{"compound": "CdMg2ZnTe4", "space_group": "Pmm2", "method": "optB88-vdW", "remark": "doubtful: it includes the strain energy of another functional's geometry", "mixing enthalpy with respect to Pmm2 CdZn3Te4 and Pmm2 CdMg3Te4 [meV per atom]": 5.634}